Simulation summary

According to DFT-PBEsol, a slab cut parallel to the (0001) plane of Hf2Se (about 12 Å thick, with Ti for the outermost Hf) has a work function Φ of 3.86 eV.